(21̄1̄6) Ti₂Te₃ surface (R3̄) | RPBE | adsorption energy of H by RPBE: 0.14 eV
ScTaCo2Sb2 (I-42d) | DFT (r2SCAN) | formation energy: -0.59 eV per atom
zinc silicon diphosphide (P4̄m2) | hybrid DFT (HSE06) | calculated least direct gap: 1.46 eV; vs experiment: ZnSiP2 (I-42d): smallest direct gap 2.96 eV (298 K)
(314) Ti₃NbTc₄ surface (I4/mmm) | DFT (r2SCAN) | work function: 3.94 eV
ScHf₄Ti₄N₁₁ (C2/m) | DFT (r2SCAN) | magnetic moment: 0.00 μB per atom
strontium tellurite (P2₁/c) | r2SCAN+rVV10 | magnetic moment: 0.00 μB per atom
Ac4O5Te (P-3m1) | DFT (r2SCAN) | shear modulus: 39 GPa | Young's modulus: 104 GPa
KLaHf₂Au₄Ga₄ (P6̄m2) | r2SCAN+rVV10 | volume: 21.5 Å³ per atom
Ba₅Ru₂O₉(O₂) (C2/c) | r2SCAN+rVV10 | volume: 15.2 Å³ per atom
beryllium (P6₃/mmc) | r2SCAN+rVV10 | shear modulus: 160 GPa | Young's modulus: 336 GPa; vs experiment: Be (hcp, P63/mmc): shear modulus 143 GPa, Young's modulus 290 GPa
MgHfI₃Cl₃ (R3) | r2SCAN+rVV10 | volume: 32.5 Å³ per atom
Fe₂RhBO₆ (P2₁/c) | r2SCAN+U | shear modulus: 94 GPa | Young's modulus: 246 GPa